First-principles data

[r²SCAN] BaNi2Si (space group R-3m), (10-10) surface, 11.6 Å film: mean distance to the nearest neighbour = 2.469 Å, distance between the film's outermost nuclei = 11.17 Å, shortest distance between two atoms = 2.203 Å
[HSE] AgAsNa2S4 (100) surface (space group I-4, #82), 3.5 Å film: mean distance to the nearest neighbour = 2.378 Å, distance between the film's outermost nuclei = 2.655 Å, shortest distance between two atoms = 2.151 Å
[r²SCAN] Fe2Nb2O7 (010) surface (space group C2/m, #12), 8.1 Å film: mean distance to the nearest neighbour = 1.885 Å, distance between the film's outermost nuclei = 7.043 Å, shortest distance between two atoms = 1.815 Å
[r²SCAN] Cu2Ru3TaTi4 (11-20) surface (space group R3m, #160), 6.5 Å film: mean distance to the nearest neighbour = 2.573 Å, distance between the film's outermost nuclei = 4.452 Å, shortest distance between two atoms = 2.467 Å
[HSE06+D3] HfSnS4 (space group Pmc21), sheet, 2 layers: mean distance to the nearest neighbour = 2.534 Å, height between the outermost atoms = 9.048 Å, mean spacing of the layers = 6.150 Å
[r²SCAN] Ca2Cl3O2 (010) surface (space group C2/m, #12), 6.0 Å film: mean distance to the nearest neighbour = 2.194 Å, distance between the film's outermost nuclei = 5.359 Å, shortest distance between two atoms = 1.299 Å
[r²SCAN] FeB-type HfSi (001) surface, 5.2 Å film: mean distance to the nearest neighbour = 2.543 Å, distance between the film's outermost nuclei = 4.186 Å, shortest distance between two atoms = 2.395 Å
[r²SCAN] AgMg2Y3 (110) surface (space group P4/mmm, #123), 5.2 Å film: mean distance to the nearest neighbour = 3.065 Å, distance between the film's outermost nuclei = 3.061 Å, shortest distance between two atoms = 2.927 Å
[r²SCAN] Co3NbTi2 (001) surface (space group Imma, #74), 17.6 Å film: mean distance to the nearest neighbour = 2.486 Å, distance between the film's outermost nuclei = 16.17 Å, shortest distance between two atoms = 2.374 Å
[r²SCAN] AuCZr3 (110) surface (space group Cmcm, #63), 12.9 Å film: mean distance to the nearest neighbour = 2.365 Å, distance between the film's outermost nuclei = 11.88 Å, shortest distance between two atoms = 2.083 Å
[HSE] F6MgZn2 (10-10) surface (space group P-31m, #162), 17.7 Å film: mean distance to the nearest neighbour = 1.997 Å, distance between the film's outermost nuclei = 16.38 Å, shortest distance between two atoms = 1.884 Å
[r²SCAN] La2Pd2Pt (100) surface (space group Immm, #71), 12.4 Å film: mean distance to the nearest neighbour = 2.804 Å, distance between the film's outermost nuclei = 10.37 Å, shortest distance between two atoms = 2.635 Å
[r²SCAN] Ir5Pd (10-10) surface (space group P-3m1, #164), 9.4 Å film: mean distance to the nearest neighbour = 2.646 Å, distance between the film's outermost nuclei = 8.344 Å, shortest distance between two atoms = 2.605 Å
[HSE] I5LiNa4 (001) surface (space group Immm, #71), 11.2 Å film: mean distance to the nearest neighbour = 3.126 Å, distance between the film's outermost nuclei = 9.165 Å, shortest distance between two atoms = 3.053 Å
[r²SCAN] AuV (010) surface (space group P21/m, #11), 5.5 Å film: mean distance to the nearest neighbour = 2.437 Å, distance between the film's outermost nuclei = 3.663 Å, shortest distance between two atoms = 2.133 Å
[r²SCAN] InZr2 (001) surface (space group C2/m, #12), 6.9 Å film: mean distance to the nearest neighbour = 3.064 Å, distance between the film's outermost nuclei = 4.889 Å, shortest distance between two atoms = 3.028 Å